tetragonal Hf1 O8 Si2 Sn1 (I4̄m2, tetragonal), point defect V_{Si}⁰ (site 1 of 2), 36 atoms/cell | PBE | total spin magnetic moment of the cell 4 Bohr magnetons | maximum site-projected spin moment 0.702 Bohr magnetons
tetragonal Cs1 Fe1 Mo1 P2(100) surface (I4̄m2, tetragonal), 5.9 Å slab | PBE (remark: doubtful) | density of states N(E) averaged over approximately EF ± 0.2 eV 0.670 states/eV per atom
rhombohedral C (R3̄m, rhombohedral), sheet, 2-layer slab | rVV10 | cleaving energy 0.43 J/m²
orthorhombic B1 Co1 Fe1(110) surface (Fmmm, orthorhombic), 7.2 Å slab | PBE | surface energy per unit area 2.54 J/m²